DFT results

1T'-TaTe2 (C2/m, No. 12), substitutional Hf impurity at the Ta site (Hf_Ta) (site 1 of 2), 1 out of 9
functional: rev-vdW-DF2
density of states within about 0.4 eV of the Fermi energy: 0.464 states/eV per atom

Y3AgIn5 (P31m, No. 157), neutral In monovacancy (V_In) (12-fold site), supercell of 27 atoms
functional: r²SCAN+SOC
density of states within about 0.4 eV of the Fermi energy: 0.408 states/eV per atom

LaPd2Al4Si (P4/nmm, No. 129), substitutional Au impurity at the Pd site (Au_Pd) (5-fold site), 1 out of 8
functional: TM
density of states within about 0.4 eV of the Fermi energy: 0.348 states/eV per atom

SrAg7Zn5 (C2, No. 5), neutral native Ag interstitial (Ag_i), supercell of 26 atoms
functional: DFT-HSE06
density of states within about 0.4 eV of the Fermi energy: 0.269 states/eV per atom

V2CrRh5 (Amm2)
functional: r²SCAN+rVV10
remark: not the ground state
density of states within about 0.4 eV of the Fermi energy: 0.753 states/eV per atom
electron spin polarization in an energy window around EF: -5.87 %
highest spin moment of any atom: 2.748 Bohr magnetons
E_mix (ref. Cr3Rh5 and V3Rh5, both Amm2): -61.87 meV per atom

LaCe2Fe3Ge9 (Fmm2)
functional: vdW-DF2
remark: doubtful: the average over energy may be far from the value at the Fermi level itself, and can even change the other way
density of states within about 0.4 eV of the Fermi energy: 1.445 states/eV per atom

SrAuSbSe3 (P2_1/m, No. 11), substitutional La impurity at the Sr site (La_Sr), 1 out of 4
functional: DFT-r2SCAN
density of states within about 0.4 eV of the Fermi energy: 0.150 states/eV per atom

Mn2CoPtNi8 (P2/m, No. 10)
functional: HISS
remark: doubtful: it relaxed to a cell whose proportions differ from the given one's by over 8%
density of states within about 0.4 eV of the Fermi energy: 0.237 states/eV per atom
electron spin polarization in an energy window around EF: -16.91 %
highest spin moment of any atom: 4.277 Bohr magnetons

Hf5C3Sn2 (C2/m, No. 12), substitutional Si impurity at the C site (Si_C) (site 2 of 2), 1 out of 9
functional: DFT-HSE06
density of states within about 0.4 eV of the Fermi energy: 0.234 states/eV per atom

Nb5Mo3 (P4/mmm, No. 123), neutral Mo monovacancy (V_Mo) (site 2 of 2), supercell of 32 atoms
functional: DFT-r2SCAN
density of states within about 0.4 eV of the Fermi energy: 0.860 states/eV per atom

Y2Pt3CuGa4 (P-4m2, No. 115), neutral Cu-on-Pt antisite (Cu_Pt) (5-fold site), supercell of 30 atoms
functional: DFT-PBEsol
remark: doubtful: it relaxed to a cell whose proportions differ from the given one's by over 8%
density of states within about 0.4 eV of the Fermi energy: 0.519 states/eV per atom

PtPdSi (Pm, No. 6)
functional: DFT-r2SCAN
density of states within about 0.4 eV of the Fermi energy: 0.205 states/eV per atom

YCuIn (P31m, No. 157)
functional: r²SCAN+rVV10
density of states within about 0.4 eV of the Fermi energy: 0.425 states/eV per atom

SrFeO2Cl (C2/m, No. 12), neutral interstitial H (H_i), supercell of 30 atoms
functional: DFT-PBEsol
remark: not the ground state
density of states within about 0.4 eV of the Fermi energy: 0.395 states/eV per atom
electron spin polarization in an energy window around EF: -53.86 %
net spin magnetic moment per cell: 23.06 Bohr magnetons
highest spin moment of any atom: 3.420 Bohr magnetons

YPdAu4 (R3m, No. 160), substitutional Li impurity at the Au site (Li_Au) (6-fold site), 1 out of 16
functional: DFT (LDA)
density of states within about 0.4 eV of the Fermi energy: 0.397 states/eV per atom

Ir2Rh9Pt (P4/mmm, No. 123), substitutional Au impurity at the Pt site (Au_Pt), 1 out of 4
functional: HSEsol
density of states within about 0.4 eV of the Fermi energy: 0.920 states/eV per atom

Cu2Al (I41/amd)
functional: DFT-HSE06
density of states within about 0.4 eV of the Fermi energy: 0.194 states/eV per atom

Ti5Ta3C4 (Cm, No. 8), substitutional Si impurity at the C site (Si_C) (next to 2 Ta and 4 Ti), 1 out of 8
functional: DFT-PBEsol
density of states within about 0.4 eV of the Fermi energy: 0.662 states/eV per atom

Pd6AgSb (P4/mmm, No. 123), neutral Sb-on-Ag antisite (Sb_Ag), supercell of 32 atoms
functional: r²SCAN+rVV10
density of states within about 0.4 eV of the Fermi energy: 0.646 states/eV per atom

Sr3PdGa3 (P-1, No. 2), neutral Ga monovacancy (V_Ga) (next to 2 Ga), supercell of 28 atoms
functional: DFT-HSE06
density of states within about 0.4 eV of the Fermi energy: 0.558 states/eV per atom

Au2CuIn2Sn (P-4m2, No. 115), substitutional Cd impurity at the In site (Cd_In) (4-fold site), 1 out of 8
functional: BEEF-vdW
density of states within about 0.4 eV of the Fermi energy: 0.368 states/eV per atom

HfRh4Ga3 (P4/mmm, No. 123), substitutional Si impurity at the Ga site (Si_Ga) (site 2 of 3), 1 out of 12
functional: DFT-HSE06
density of states within about 0.4 eV of the Fermi energy: 0.274 states/eV per atom

ZrNiGe (P4/nmm, No. 129), substitutional Bi impurity at the Ge site (Bi_Ge), 1 out of 8
functional: r²SCAN+SOC
density of states within about 0.4 eV of the Fermi energy: 0.539 states/eV per atom

MgSc2In (Cmcm, No. 63), neutral Sc-on-In antisite (Sc_In), supercell of 32 atoms
functional: SG4
density of states within about 0.4 eV of the Fermi energy: 0.970 states/eV per atom

Hf4Mn (I4/m, No. 87), neutral Hf monovacancy (V_Hf), supercell of 25 atoms
functional: DFT-r2SCAN
density of states within about 0.4 eV of the Fermi energy: 0.864 states/eV per atom

Ba2TaRuO6 (Fm-3m), Sb substituting for Ta, 1 in 4
functional: DFT (LDA)
density of states within about 0.4 eV of the Fermi energy: 0.453 states/eV per atom
electron spin polarization in an energy window around EF: -19.78 %
net spin magnetic moment per cell: 2.608 Bohr magnetons
highest spin moment of any atom: 0.517 Bohr magnetons

CaNi3Al2 (P6/mmm, No. 191)
functional: DFT-HSE06
density of states within about 0.4 eV of the Fermi energy: 0.277 states/eV per atom

ordered RuGe0.125Si0.875 (P4/mmm, No. 123), neutral Si monovacancy (V_Si) (site 1 of 5), supercell of 32 atoms
functional: MGGAC
density of states within about 0.4 eV of the Fermi energy: 0.226 states/eV per atom

Cu7Zn (Fm-3m, No. 225), neutral Zn monovacancy (V_Zn), supercell of 32 atoms
functional: r²SCAN+D3(BJ)-ATM
density of states within about 0.4 eV of the Fermi energy: 0.294 states/eV per atom

rhombohedral Sb, substitutional Au (Au_Sb), 1 out of 32
functional: r²SCAN+rVV10
density of states within about 0.4 eV of the Fermi energy: 0.285 states/eV per atom

Ti2NbRu6Al3 (C2/m, No. 12), neutral Ti-on-Ru antisite (Ti_Ru) (next to 4 Al, 1 Nb and 3 Ti), supercell of 24 atoms
functional: DFT (LDA)
density of states within about 0.4 eV of the Fermi energy: 0.532 states/eV per atom

CaScPt2Al (I-4m2, No. 119), neutral Al monovacancy (V_Al), supercell of 45 atoms
functional: r²SCAN+SOC
density of states within about 0.4 eV of the Fermi energy: 0.503 states/eV per atom